DFT results

formula; space group; system; theory; remark; result
Sn₇Pb; P4̄3m, #215; -; SG4; -; "DOS near EF (about ±0.4 eV) 0.118 states/eV per atom; Voigt–Reuss–Hill shear modulus 19.12 GPa; VRH-averaged elastic modulus E 49.48 GPa; highest Γ-point phonon frequency of the simulation cell 178.5 1/cm; ΔH_mix from the Fd3̄m end members Sn and Pb 12.15 meV atom⁻¹; Poisson's ratio from the Hill-averaged bulk and shear moduli 0.294"
Zn₂Sn₂S₃Se; R3m, #160; -; GGA-PBEsol; -; mean atomic volume 22.9 Å³/atom
Co4Si; I4/m; -1.5% uniaxial strain along [001], other dimensions held; GGA-PBEsol; -; lowest optical phonon frequency at Γ (imaginary shown as negative) 197.8 1/cm
Nb5VMo2; C2; -; mBEEF; -; mean atomic volume 16.5 Å³/atom
Sr₃CdS₄; Pm3̄m, #221; -; SevenNet-l3i5+D3(BJ) (machine-learned potential); -; E_form -1.85 eV atom⁻¹
TaNi₂In; Fm3̄m, #225; -; GGA-PBEsol; -; "DOS near EF (about ±0.2 eV) 0.585 states/eV per atom; mean Fermi velocity ⟨vF⟩ 3.686 10⁵ m/s; Voigt–Reuss–Hill shear modulus 60.28 GPa; VRH-averaged elastic modulus E 164.0 GPa; C11 234.6 GPa; C12 176.8 GPa"
Zr₂P₂O; C2/m, #12; -; SG4; -; DOS near EF (about ±0.2 eV) 0.179 states/eV per atom
Au₂AgZn; Fm3̄m, #225; at 16 gigapascals; optB88-vdW; -; "DOS near EF (about ±0.2 eV) 0.259 states/eV per atom; mean Fermi velocity ⟨vF⟩ 14.05 10⁵ m/s"
3R-molybdenum diselenide; R3m, #160; uniaxial [112̄0] strain of -1%; rVV10; -; "total energy per atom referenced to zero strain 1.001 meV atom⁻¹; uniaxial stress (tension positive) -1.522 GPa"
Sr₅SeS₃Te; Cm, #8; -; RS-DDH; -; calculated bandgap energy 3.52 eV
LiScTe₂; R3̄m, #166; -; M06; -; calculated Eg^dir 2.667 eV
Li3CrMo2O6; C2/m; -; optB86b-vdW; "not the ground state; doubtful: it includes the strain energy of another functional's geometry"; E_form -2.08 eV atom⁻¹
CrNi₃Zn₂; P4/mmm, #123; constrained to the MoNi₃Zn₂ lattice; rev-vdW-DF2; -; DOS near EF (about ±0.2 eV) 0.766 states/eV per atom
TaHfMo₂P₄; Amm2, #38; -; GGA-PBEsol; -; intrinsic resistivity at 300 K 27.8 μΩ-cm
CaB2S4; Cccm; -; GGA-PBEsol; -; electron band mass 0.59 m_e
CaZn3SeTe3; R3m; -; mBJ; -; reciprocal of the direction-averaged inverse hole effective mass 0.490 m_e
Sc2HfAg; P4/mmm; -; GGA-PBEsol; -; mean atomic volume 20.7 Å³/atom
Sc4InAlN6; Amm2; -; TM; -; mean atomic volume 11.2 Å³/atom
KHg₂InSe₄; I222, #23; -; r²SCAN; -; mean atomic volume 31.5 Å³/atom
SrZnOTe; P63mc; -; GW (G0W0 from r2SCAN); -; calculated bandgap energy 3.26 eV
Sr₂SbCl; R3̄m, #166; -; BEEF-vdW; without LO-TO splitting; ω_max(Γ) 134 1/cm
Ba₂NiTeO₆; Fm3̄m, #225; -; r²SCAN; not the ground state; lowest optical phonon frequency at Γ (imaginary shown as negative) 127.6 1/cm
CsNaPdH2; I4mm; +1.5% biaxial strain in the (001) plane, other dimensions held; r²SCAN; doubtful; "relative permittivity εr (electronic contribution, averaged over directions) 6.290; direction-averaged n(0) 2.508"
Zn₃SbI₃; Pm, #6; -; GGA-PBEsol; -; bulk elastic modulus 20 GPa